Computed values

Within HSE06 on r²SCAN geometries, an O atom (bonded to 2 In, 1 Ga and 1 Zn; 3.04 Å from the defect) at an O vacancy (charge +2; the missing O was bonded to 2 In, 1 Ga and 1 Zn; nearest metals Ga at 2.0 Å, Zn at 2.0 Å, In at 2.2 Å, In at 2.7 Å and In at 2.8 Å) in low-density amorphous InGaZnO4 (5.53 g/cm³) (remark: such values missed their lab check; a learned potential made the glass) is found to have a ¹⁷O NMR quadrupolar coupling parameter C_Q of -2.79 MHz.